Simulation summary

BiLiS2 (space group R-3m, No. 166) by G0W0 with spin-orbit coupling -> theoretical VBM–CBM gap 1.4 eV
CaYAlO4 (CALYO) (space group I4mm, No. 107) by DFT (r2SCAN) -> E_form -3.5 eV atom⁻¹
PtMgSi (space group Pnma, No. 62) by DFT (r2SCAN) -> formation energy with respect to competing phases 106 meV/atom, N(EF) 0.33 per eV per atom
Sn2CsI4Br (space group I4/mcm, No. 140) by r²SCAN+rVV10 -> CBM effective mass 0.49 m_e
YNaGeO4 (space group Pnma, No. 62) by DFT (r2SCAN) -> E_form -2.7 eV atom⁻¹
MoOF4 (space group I4) by r²SCAN+D4, at 0 K, by one route -> spontaneous electric polarisation (Ps) 68.1 μC/cm2
Ag2BaSiSe4 (space group I-42m, No. 121) by r²SCAN+rVV10 -> E_form -0.9 eV atom⁻¹
ordered ZnTe0.25S0.75 (space group P-43m, No. 215) by DFT (r2SCAN) (remark: without LO-TO splitting) -> highest-frequency Γ mode without LO–TO splitting 291 cm⁻¹
CuPdLiH2 (space group R3m, No. 160) by DFT (r2SCAN) -> mass density 6.22 g/cc, cohesion energy 2.98 eV atom⁻¹, N(EF) 0.172 per eV per atom
BaMgSiH (space group P4/nmm) by r²SCAN+rVV10 -> E_form -0.4 eV atom⁻¹
Sn3ZnCuP5 (space group P1, No. 1) by r²SCAN+rVV10 -> CBM effective mass 0.07 m_e
ZnIr2Hf (space group Fm-3m, No. 225) by DFT (r2SCAN) -> atomic volume 15 A^3/atom